Simulation summary

NbMoN2 (space group P-3m1, #164), [0001] axis strained by -4.5%, remaining dimensions unchanged by r2SCAN -> mean distance to the nearest neighbour 2.154 Å, shortest distance from Nb to its first shell of neighbours 2.175 Å, longest distance from Nb to its first shell of neighbours 2.175 Å
zinc-blende gallium arsenide (space group F-43m, #216) by GW (G0W0@PBE) -> calculated smallest direct gap 0.990 eV; vs experimental value: band gap = 1.4 eV (300 K)
ordered Sn0.25Si0.75O2 (space group C2, #5) by PBEsol (remark: doubtful) -> hole mass (harmonic mean over directions) 4.211 m_e
aluminum tantalate (AlTaO4) (space group Pc, #7) by PBEsol -> energy relative to the P2/c structure 20.89 meV/atom
MgInAlO4 (space group R3m, #160) by PBE -> energy of formation -2.41 eV/atom
SnGe2Se3 (space group Cm), +1.6% biaxial strain in the (001) plane by HSE06@PBE -> calculated smallest direct gap 0.505 eV
SiGe7 (space group P-43m), -1.5% biaxial strain in the (001) plane by PBE -> volume 22.9 Å³/atom
Ba3Ti3O8 (space group C2/m, #12), +2% axial strain in the [100] direction by PET-OMat-S (machine-learned potential) -> energy relative to the unstrained cell 3.113 meV/atom, uniaxial stress, positive in tension 3.429 GPa
YTi2Ga2Sb (space group P4mm), at 2 GPa by SCAN -> density of states within about 0.2 eV of the Fermi level 0.651 states/eV per atom
ordered W0.75Mo0.25Se3 (space group P4, #75), pressure: 4 GPa by GFN1-xTB (tight binding) -> volume 24.0 Å³/atom
GaAl2Bi3 (space group P3m1, #156) by PBE (remark: doubtful) -> density of states within about 0.2 eV of the Fermi level 0.023 states/eV per atom
WTaSSe3 (space group P3m1, #156) by r²SCAN+D3(BJ) -> calculated band gap 0.00 eV
delafossite PdCoO2 (space group R-3m, #166) by PBEsol -> volume 10.1 Å³/atom
In2Ge2O5 (space group P-3m1, #164) by SevenNet-0 (machine-learned potential) (remark: doubtful: it includes the strain energy of another functional's geometry) -> energy of formation -1.04 eV/atom
LiScS2 (space group R-3m, #166), -3% (0001) biaxial strain by WC -> calculated band gap 1.01 eV
Fe2TiO5 (space group Cmc21), -1.5% uniaxial strain along [100] by PBE -> mean electron mass 2.02 m_e